Simulation summary

| Formula | System | Theory | Remark | Result |
|---|---|---|---|---|
| interstitial Au in amorphous Si$_3$N$_4$ | charge +1, Fermi level at mid-gap, mean over cells' lowest sites | PBEsol on r2SCAN geometries | not checked against measurements; a learned potential made the glass; the guest binds to a flaw of the glass in some cells; the glass settled further in some cells | incorporation energy with respect to bulk Au 2.06 eV; solution energy with a gas-phase Au atom as reference -1.67 eV |
| amorphous In-Ga-Zn-O (In:Ga:Zn = 2:1:2) | Zn atom (neighbours O at 1.90, 1.96 and 1.97 Å; H at 1.70 Å; nearest metal Zn at 2.66 Å; 1.7 Å from the defect) at an O vacancy with one H 2.3 Å away (charge -1; as H on metal; the missing O was bonded to 2 In and 1 Zn; the metals nearest to the vacant site are In at 1.6 Å, In at 1.8 Å, Zn at 2.3 Å, Zn at 2.8 Å and Zn at 3.3 Å) | r²SCAN | not checked against measurements; a learned potential made the glass; metals trap two of the electrons, and in HSE06 such forms are almost never as stable as charge +1; without the cell's charged background, about 0.2 eV higher per unit of positive charge; with the core hole its sign may differ | initial-state ΔBE(Zn 1s) vs. the Zn mean in the defect-free film 0.38 eV; Zn 1s binding energy shift without final-state effects, relative to the same atom in the absence of the defect 0.36 eV |
| removal of CO from gaseous Co(CO)$_3$(NO) to leave Co(CO)$_2$(NO) | - | CCSD(T)//ωB97X-D3(BJ) | not checked against measurements; some of this molecule's thresholds have a large triples correction | bond strength (BDE, 0 K) 1.75 eV |
| clean W(110) | Cl atom (bonded to Zr, and to 3 W of the surface) of intact adsorbed ZrCl4, coverage 0.88 per nm² | PBEsol ΔSCF on r2SCAN+rVV10 geometries | its lab check passed, but had no case like this; partly dissociated, with a bond stretched by over 18% | Cl 2p3/2 core-level binding energy relative to E$_F$ (calibrated against one experimental peak) 199.72 eV |